| compound | space group | case | method | remark | result |
|---|---|---|---|---|---|
| β-Si3N4(0001) with 6.0 NH2/nm² and 6.0 NH/nm² | - | band of the antisymmetric Hf-N stretch of NH2 bonded to Hf (mixed with the motion of the slab's own bonds; the higher in wavenumber of 2 such; one mode per cell) at the reacting site after the step N-H* + N-Hf(NH2)3* → (N)2Hf(NH2)2* + NH3 (earlier: HfCl4 binds at N-H and loses Cl as HCl, then NH3 replaces the grafted group's Cl with NH2, releasing HCl (three times)), lateral cell size 1.5 nm² | r2SCAN+rVV10 | the product may have lower forms; less sure, as it couples to atoms that were held | fraction of the band's vibrational character from the assigned motion 15 % |
| threefold-coordinated Ga with a dangling bond, bonded to two As and one O, near the interface of Al2O3 on the cation-terminated In0.5Ga0.5As(001) surface | - | 0.5 Å into the In0.5Ga0.5As from interface 2, the lower cation-terminated (001) face of In0.5Ga0.5As against Al2O3, total charge -1, reaction: Ga-H → H in one of that atom's back bonds | r2SCAN meta-GGA | one path at one site in one model; the bonds that change differ from those named; only H's modes are counted; not checked against measurements | ZPE correction to the forward barrier (H) -0.080 eV; ΔZPE of the forward barrier for D -0.056 eV; zero-point energy correction to the reverse barrier for hydrogen -0.086 eV; ΔZPE of the reverse barrier with deuterium -0.061 eV; zero-point energy correction to the reaction energy, with hydrogen 0.006 eV; zero-point energy contribution to ΔE of reaction, with deuterium 0.004 eV |
| AlH(CH3)Cl on the (001) face of Al/Cu-terminated η2-CuAl in the b < c < a setting | - | - | detailed balance with unit sticking on rev-vdW-DF2 | this method missed its lab check on binding energies | log10 of the desorption rate constant in s⁻¹ at 200 °C -3.4; log10 of the desorption rate constant in s⁻¹ at 300 °C 0.2; log10 of the desorption rate constant in s⁻¹ at 400 °C 2.7 |
| gaseous BH(OiPr) | - | name: hydrido(isopropoxo)boron | G0W0@ωB97X-D3(BJ)//ωB97X-D3(BJ) | not checked against measurements | binding energy of occupied level 1 counted down from the HOMO, degenerate levels counted once 7.9 eV; binding energy of occupied level 2 counted down from the HOMO, degenerate levels counted once 11.9 eV; binding energy of occupied level 3 counted down from the HOMO, degenerate levels counted once 12.3 eV; binding energy of occupied level 4 counted down from the HOMO, degenerate levels counted once 13.4 eV; binding energy of occupied level 5 counted down from the HOMO, degenerate levels counted once 13.5 eV; binding energy of occupied level 6 counted down from the HOMO, degenerate levels counted once 13.8 eV |
| subsurface interstitial O under the TiN(100) surface | - | 1.4 O atoms/nm², most stable site up to 2.15 Å deep | BEEF-vdW on rescaled rev-vdW-DF2 geometries | the same calculation in rev-vdW-DF2 missed its lab check on pure metals; a host atom moved far off its site | oxygen absorption energy from H2O gas with release of H2 gas (positive = endothermic) 2.66 eV; E_rel with respect to O_ads 3.32 eV |
| adatom-reconstructed clean Ge(111)-2×2 | - | reaction GeCl4(g) → GeCl3* + Cl* (dissociative adsorption; GeCl3 goes to the Ge rest atom and Cl to the Ge adatom) at an adatom and the nearest rest atom (bare Ge and bare Ge), 1.66 nm² slab cell | RPBE//r2SCAN+rVV10 | r2SCAN+rVV10 missed its lab check on barriers; the saddle may be that of another motion | ΔE‡ (from the adsorbed state) 0.02 eV; E_TS − E(separated reactants) 0.52 eV; reverse barrier 1.49 eV; overall reaction barrier, maximum energy rise from any state to a subsequent state 0.52 eV |
| hydroxylated anatase TiO2(001), with 4.7 terminal OH per nm² | - | C atom (in C6H16N2Ti; bonded to 3 H and N; 2.3 Å above the adsorbate-free surface's top heavy atom) of the adsorbed product of the step O-H* + O-Ti(NEtMe)3* → (O)2Ti(NEtMe)2* + HNEtMe (earlier: Ti(NEtMe)4 binds at O-H and loses NEtMe as HNEtMe), coverage 0.78 per nm² | r2SCAN on r2SCAN+rVV10 geometries | the real surface's full reconstruction is left out; the product may have lower forms | ground-state Bader charge of C 0.37 e; atoms-in-molecules (AIM) charge on C with the core vacancy present and its charge counted -0.79 e; Bader electron gain ΔN of the adsorbate in response to core ionization (overestimates the transferred charge) 0.15 |
| a-In–Ga–Zn–O with cation ratio In:Ga:Zn = 3:2:1 | - | O atom (bonded to 2 In, 1 Ga and 1 Zn; 3.38 Å from the defect) at an O vacancy holding one H (charge +1; as H on metal; the missing O was bonded to 2 In, 1 Ga and 1 Zn; nearest metals Ga at 1.8 Å, Zn at 2.1 Å, In at 2.2 Å, In at 2.5 Å and In at 3.4 Å) | r2SCAN meta-GGA | not checked against measurements; a learned potential made the glass; without the cell's charged background, about 0.2 eV higher per unit of positive charge; with the core hole its sign may differ | initial-state chemical shift of the O 1s binding energy from its mean in the defect-free film -0.13 eV; initial-state ΔBE(O 1s) vs. the same atom without the defect 0.11 eV |
| hafnium (Hf) | P6_3/mmc | Rh on Hf's site at the I2 stacking fault on (0001) | r2SCAN meta-GGA | this method missed its lab check; a lower structure may be missing | change in fault energy per 1% of sites, estimated for a dilute random solid solution -10.5 mJ/m² |
| initially clean Rh(111) after adsorption of 5.4 Br atoms per nm² | - | reaction HBr(g) → Br(surface) + 1/2 H2(g), lateral cell area of 0.75 nm² | r2SCAN+rVV10 | this method missed its lab check; r2SCAN+rVV10's magnetism here may be an artefact | mean differential reaction energy over the range from zero to this coverage -1.85 eV |
| amorphous indium-gallium oxide (3:1 In:Ga) | - | In atom (neighbours O at 2.08, 2.09, 2.10, 2.14 and 2.20 Å; nearest metal In at 3.16 Å; 4.67 Å from the defect) at an O vacancy (charge +1; the missing O was bonded to 2 In and 1 Ga; nearest metals Ga at 1.7 Å, In at 2.3 Å, In at 2.4 Å, In at 3.1 Å and Ga at 3.5 Å) | HSE06 on r2SCAN geometries | not checked against measurements; a learned potential made the glass; this method's Ga and In couplings were 30 to 70% too small in two measured radicals; the isotropic part lacks core polarization; this form is never the stable one in HSE06 | ¹¹⁵In hyperfine tensor average (A_xx + A_yy + A_zz)/3 51.3 MHz; smallest-magnitude eigenvalue of the In-115 hyperfine matrix 48.9 MHz; ¹¹⁵In A-tensor principal value (middle by absolute value) 49.2 MHz; principal hyperfine parameter A_ii of ¹¹⁵In (largest in magnitude) 55.7 MHz |
| gaseous Mg(vinyl)2 | - | name: divinylmagnesium | binary-encounter-Bethe (BEB) theory on G0W0 levels//ωB97X-D3(BJ) | not checked against measurements | electron-impact total ionization cross section (TICS) at 10 eV 0.168 Å²; electron-impact total ionization cross section (TICS) at 12 eV 1.37 Å²; electron-impact total ionization cross section (TICS) at 15 eV 3.28 Å²; electron-impact total ionization cross section (TICS) at 20 eV 6.53 Å²; electron-impact total ionization cross section (TICS) at 30 eV 10.8 Å²; electron-impact total ionization cross section (TICS) at 50 eV 13.7 Å² |